First-principles data

Calculations on an F atom (bonded to Ru of the surface; one of 2 alike) of reacted SF6 (split into F3S (with no bond to the surface) and 3 × F (on Ru)) on Ru(0001)-p(2×2)-O (θ = 1/4, hcp sites) (coverage = 0.99/nm2) with r2SCAN+rVV10 (remark: other products may be lower) yield a length of the F-Ru bond to the substrate of 2.05 angstrom and a height h above the top non-H atom of the adsorbate-free slab of 0.9 angstrom.